amorphous In-Ga-Zn oxide (In:Ga:Zn = 1:3:2), O atom (bonded to 2 Ga and 2 Zn; to 2 Ga and 1 Zn without the defect; 3.92 Å from the defect) at an O vacancy holding two H (charge +2; as one H on metal and a hydroxyl; the missing O was bonded to 2 Ga and 2 Zn; nearest metals Zn at 1.5 Å, Ga at 1.9 Å, Zn at 2.2 Å, Ga at 2.3 Å and Ga at 3.3 Å) by r2SCAN meta-GGA (remark: not checked against measurements; a learned potential made the glass; without the cell's charged background, about 0.2 eV higher per unit of positive charge; with the core hole its sign may differ) → O 1s BE shift (initial state only) vs. mean O BE of the defect-free film 0.45 eV, change in the atom's initial-state O 1s binding energy on introducing the defect 0.70 eV
atomic O overlayer on the Si-terminated (10-12) facet of NbSi2, 9.8 O atoms per nm² by rev-vdW-DF2 (remark: this method missed its lab check on pure metals; the layer reconstructs the surface, and other reconstructions may be lower; metastable, as a structure with one of the layer's atoms under the surface lies lower) → mean adsorption energy per O atom, O taken from gaseous H2O minus H2, negative if exothermic -1.39 eV
wurtzite aluminium nitride in P63mc, #186, V_N-Mg_Al complex, charge +1, spin 1/2, about Cs symmetry, nucleus: Mg with 3 N at 1.99 to 2.01 Å, part of the defect, 3.33 Å from the atom with the most spin by DD-PBE0 on HSE06 geometries → ²⁵Mg quadrupolar coupling constant C_Q 23.9 MHz, net unpaired spin inside the atomic Voronoi polyhedron 0.153 electrons
half-monolayer (2×1) phase of O in triply coordinated sites on Mo(110), surface O atom (bonded to 3 Mo, and to Si of the adsorbate; 0.2 Å above the adsorbate-free surface's top heavy atom) beside reacted SiH2(NEt2)2 (split into C8H21N2Si (on O) and H (on Mo)), coverage 0.55 × 10¹⁴ cm⁻² by PBEsol ΔSCF on r2SCAN+rVV10 geometries (remark: its lab check passed, but had no case like this; other products may be lower) → E_B(O 1s) (E_F = 0, calibrated to one experimental line) 531.52 eV
OH-terminated amorphous SiO2 (4.1 OH nm⁻²), reaction (O)2GaMe* + H2O → (O)2Ga(OH)* + CH4 (co-reactant's ligand exchange; following O-H* + GaMe3 → O-GaMe2* + CH4 and then O-H* + O-GaMe2* → (O)2GaMe* + CH4; the grafted Ga is bonded to two O of the surface), simulation cell of area 1.45 nm² by transition-state theory on HSE06-D3(BJ)//r2SCAN+rVV10 with a ωB97M-V cluster correction (remark: r2SCAN+rVV10 missed its lab check on barriers; one patch of a glass that a learned potential made) → log10 of the barrier-crossing rate in s⁻¹ per vacant site from the gas phase at 200 °C and 1 Torr -6.5, log10 of the barrier-crossing rate in s⁻¹ per vacant site from the gas phase at 300 °C and 1 Torr -4.9, log10 of the barrier-crossing rate in s⁻¹ per vacant site from the gas phase at 400 °C and 1 Torr -3.8, log10 of the first-order rate constant in s⁻¹ for barrier crossing from the adsorbed state at 100 °C -10.9, log10 of the first-order rate constant in s⁻¹ for barrier crossing from the adsorbed state at 200 °C -5.8, log10 of the first-order rate constant in s⁻¹ for barrier crossing from the adsorbed state at 300 °C -2.6
non-crystalline In–Ga–Zn oxide with [In]:[Ga]:[Zn] = 2:1:3, Zn atom (bonded to 4 O; 2.61 Å from the defect) (the lower in shift of 2 such) at an O vacancy holding two H (charge +2; as one H on metal and a hydroxyl; the missing O was bonded to 3 In and 1 Zn; nearest metals In at 2.0 Å, Zn at 2.3 Å, In at 2.4 Å, In at 2.8 Å and Zn at 2.8 Å) by r2SCAN meta-GGA (remark: not checked against measurements; a learned potential made the glass; without the cell's charged background, about 0.2 eV higher per unit of positive charge; with the core hole its sign may differ) → Zn 1s BE shift (initial state only) vs. mean Zn BE of the defect-free film -0.01 eV, change in the atom's initial-state Zn 1s binding energy on introducing the defect -0.20 eV
non-crystalline In–Ga–Zn oxide with [In]:[Ga]:[Zn] = 2:2:1, metal with a share of the trapped electrons at interstitial H (charge -1; with two electrons trapped on metals) by HSE06 on r2SCAN geometries (remark: such values missed their lab check, which had only other elements; a learned potential made the glass; some sites may ionize in a larger cell; some sites aren't minima in HSE06; some sites include a lasting rearrangement of the glass; most sites are probably less stable than at charge +1) → mean magnitude of the ¹¹⁵In quadrupolar coupling constant C_Q over 40 sites where that atom is In 282 MHz, minimum magnitude of the ¹¹⁵In quadrupolar coupling constant C_Q over 40 In sites 112 MHz, max abs(C_Q) for ¹¹⁵In over 40 sites where that atom is In 496 MHz, variability (1 SD) in the magnitude of the ¹¹⁵In QCC (C_Q) across 40 In-occupied sites 89 MHz, ¹¹⁵In C_Q magnitude (mean of the 19 sites with 4 O neighbors) 286 MHz
W(110), with half a layer of O in threefold hollows (2×1), recoil ejection of W from the surface, kick along the outward normal to the W atom, which has 10 W-W and 1 W-O bonds to the surface and lies 1.20 Å below the highest atom, 1.13 nm² cell at 0 K, one trajectory after a recoil of 11.22 eV by r2SCAN molecular dynamics → change in potential energy ΔU at t = 16.01 fs 1.36 eV, change in potential energy ΔU at t = 33.68 fs 3.18 eV, change in potential energy ΔU at t = 51.68 fs 4.77 eV, change in potential energy ΔU at t = 72.68 fs 5.85 eV, change in potential energy ΔU at t = 96.68 fs 7.23 eV, change in potential energy ΔU at t = 123.68 fs 8.50 eV
Si(110) with a monolayer of H (one on each outermost Si atom), etch step (*Si)(*SiH)2Si• + CH2F2(g) → (*Si)(*SiH)2SiF + CH2F(g) (the dangling bond taking F from CH2F2), in-plane cell area of 1.25 nm² by r2SCAN+rVV10 (remark: its k-points omit Γ, so the gap may be too wide) → vacuum-aligned lowest unoccupied level of the product slab, free of gaseous products -3.37 eV
Pd(111) with its terrace covered by 3.8 Cl per nm², etch step *PdCl + *Cl → PdCl2(g) (the Pd is an adatom, and takes Cl from the terrace), cell area 1.05 nm² by rev-vdW-DF2//r2SCAN+rVV10 (remark: not checked against measurements; its electronic state is in doubt; the saddle may be that of another motion) → activation barrier 0.04 eV, barrier for the reverse step, starting from the adsorbed products 0.44 eV
alpha-gallium mononitride, point defect Rh_i, charge +2, spin 1/2, about Cs symmetry, nucleus: Rh with 6 N at 2.15 to 2.41 Å and 6 Ga at 2.29 to 2.72 Å, part of the defect and with the most spin by r2SCAN on HSE06 geometries → net unpaired spin inside the atomic Voronoi polyhedron 0.651 electrons
wurtzite GaN with Zn on 16.7% of the cation sites and Si on 16.7% of the cation sites, (0001) film at +2% biaxial strain, one quasi-random Ga32Zn8Si8N48 cell, uniform polarization reversal through the layered hexagonal structure by r2SCAN+rVV10 (remark: not checked against measurements) → ferroelectric switching barrier 479.6 meV per formula unit, energy of the switched state referenced to the as-built state, dopants staying on the same sites 1.7 meV per formula unit, spontaneous polarisation along c, taken as half the switched charge 129.7 μC/cm²